Computed values

monoclinic NbTaO5 (P2/m, no. 10), As(O) defect (site 5 of 6), 10% As doping / MS2 (remark: doubtful) / net spin moment of the cell: 0.143 μB / largest spin moment on one atom: 0.051 μB
delafossite silver gallate (R-3m, no. 166), N(O) defect, 1-in-14 replacement / LDA (remark: doubtful: the moment doesn't fit the electron count, so bands are partly filled on this k-mesh) / net spin moment of the cell: 0.698 μB / largest spin moment on one atom: 0.132 μB
Si (elemental silicon), neutral Vac(Si) defect, 32-atom simulation cell / r2SCAN / net spin moment of the cell: 2 μB / largest spin moment on one atom: 0.146 μB
GaBNP (P-6m2), C substituting for N, 1 in 9 / RPBE+D3 / net spin moment of the cell: 1 μB / largest spin moment on one atom: 0.219 μB
rhombohedral MnO (manganous oxide) (R-3m, no. 166), neutral Li(i) defect, 28-atom simulation cell / LDA+U (remark: doubtful) / net spin moment of the cell: 0.310 μB / largest spin moment on one atom: 3.998 μB
trigonal ordered Mg0.5Zn0.5O (P3m1, no. 156), neutral Vac(Mg) defect (site 3 of 3), 36-atom simulation cell / PBEsol (remark: doubtful: the moment doesn't fit the electron count, so bands are partly filled on this k-mesh) / net spin moment of the cell: 1.821 μB / largest spin moment on one atom: 0.305 μB
orthorhombic Ni7Pt5Fe4 (Cmm2, no. 35), Ir(Pt) defect (site 4 of 4), 20% Ir doping / r2SCAN+rVV10 (remark: doubtful) / net spin moment of the cell: 21.17 μB
rhombohedral ordered SnS1.75Te0.25 (R3m, no. 160), Bi(Sn) defect (next to 6 S), 1-in-8 replacement / PBEsol (remark: doubtful: the moment doesn't fit the electron count, so bands are partly filled on this k-mesh) / net spin moment of the cell: 0.511 μB / largest spin moment on one atom: 0.088 μB
rhombohedral Zr3Ge3N8 (R3, no. 146), Sc(Zr) defect, 1-in-6 replacement / PBE / net spin moment of the cell: 1 μB / largest spin moment on one atom: 0.405 μB
KBa3Ru2O9 (P63/mmc), neutral Ru vacancy, 30-atom cell / PBE (remark: doubtful) / net spin moment of the cell: 7.997 μB
orthorhombic GeSiCSn (Pmn21, no. 31), neutral Vac(Sn) defect, 32-atom simulation cell / LDA / net spin moment of the cell: 0.000 μB / largest spin moment on one atom: 0.000 μB
SiGeO4 (Pnc2), Ga substituting for Ge, 1 in 4 / PBE / net spin moment of the cell: 0.960 μB / largest spin moment on one atom: 0.126 μB